## Fr₂PbI₂Cl₂ (I4/mmm)
r2SCAN+rVV10 results
main component Vzz of the EFG tensor at Fr: 1.14 ×10²¹ V/m²
η of the EFG at Fr: 0.00
main component Vzz of the EFG tensor at Pb: -16.1 ×10²¹ V/m²
η of the EFG at Pb: 0.00
main component Vzz of the EFG tensor at I: 16.3 ×10²¹ V/m²
η of the EFG at I: 0.00

## Ra₂MnZn₂As₂O₂ (I4/mmm)
r²SCAN results
main component Vzz of the EFG tensor at Ra: -5.96 ×10²¹ V/m²
η of the EFG at Ra: 0.00
main component Vzz of the EFG tensor at Mn: 14.0 ×10²¹ V/m²
η of the EFG at Mn: 0.00
Mn quadrupolar coupling constant CQ (absolute value): 112 MHz
position of the highest-frequency peak in the manganese NQR spectrum: 33.5 MHz